According to r²SCAN, an In atom (neighbours O at 2.09, 2.11, 2.17, 2.18, 2.21 and 2.47 Å; nearest metal Zn at 2.77 Å) in amorphous InGaZnO4 of low density (5.53 g/cm³) (defect-free, quenched sample 2) (remark: not checked against measurements; a learned potential made the glass) has an initial-state In 1s binding-energy shift (relative to its element's mean in the defect-free film) of 0.16 eV.